- La5SnTe4 [I4/m], Lu substituting for La (next to 1 Sn and 5 Te), 1 in 15: optPBE-vdW N(E) within ~0.4 eV of EF 0.638 states/eV per atom
- V₃Mo₂ [R3̄m], neutral missing vanadium atom (Va_V) (next to 7 Mo and 7 V), 35-atom cell: r2SCAN meta-GGA N(E) within ~0.4 eV of EF 0.913 states/eV per atom
- CrCo₂Zn₂ [I4/mmm], neutral missing zinc atom (v_Zn), 25-atom cell: GGA-PBEsol N(E) within ~0.4 eV of EF 0.833 states/eV per atom
- NbTl₂F₄ [Fmmm]: r2SCAN meta-GGA N(E) within ~0.4 eV of EF 0.567 states/eV per atom
- Ba2Au3Zn4Ge [P-4m2]: BLYP N(E) within ~0.4 eV of EF 0.460 states/eV per atom
- Ga₅AlN₂As₄ [Cm], bismuth dopant on an arsenic site (Bi_As) (site 4 of 4), 1 in 12: r2SCAN meta-GGA N(E) within ~0.4 eV of EF 0.035 states/eV per atom
- NbMo3S3Se5 [Cm], neutral S vacancy (next to 3 Mo), 24-atom cell: HSE06 hybrid DFT N(E) within ~0.4 eV of EF 0.243 states/eV per atom
- SnZrNb₂S₈ [P2/m], neutral niobium self-interstitial (Nbᵢ), 24-atom cell: HSE06+D3(BJ) N(E) within ~0.4 eV of EF 0.371 states/eV per atom
- Hf₂Ti₃Si₄ [P2₁/c]: DFT-LDA N(E) within ~0.4 eV of EF 0.612 states/eV per atom
- NbW2S3Se3 [P3m1], Sb substituting for Nb, 1 in 4: HSE06+D3(BJ) N(E) within ~0.4 eV of EF 0.099 states/eV per atom
- Ti₃Ru₂Cu [P4/mmm], neutral titanium-on-ruthenium antisite defect (Ti_Ru), 24-atom cell: r2SCAN meta-GGA N(E) within ~0.4 eV of EF 0.859 states/eV per atom
- Fe2Co3 [P-6m2]: HSE06 hybrid DFT N(E) within ~0.4 eV of EF 0.455 states/eV per atom, degree of spin polarisation around EF -52.40 %, largest local magnetic moment (spin contribution) 3.245 μ_B
- K8Na3Tl13 [R-3m], Ba substituting for K (12-fold site), 1 in 8: HSE06 hybrid DFT N(E) within ~0.4 eV of EF 0.214 states/eV per atom
- Cr2Ru [Fd-3m]: vdW-DF-C09 N(E) within ~0.4 eV of EF 0.825 states/eV per atom
- TiMoSiC₃ [P3m1]: r2SCAN+SOC N(E) within ~0.4 eV of EF 0.228 states/eV per atom
- L12 VCo₃: DFT-LDA N(E) within ~0.4 eV of EF 1.057 states/eV per atom